* 4H-ZnS in P6$_{3}$mc, substitutional Cr impurity at the Zn site (site 1 of 2), 1 in every 16 substituted: PBEsol energy of substitution 1.67 eV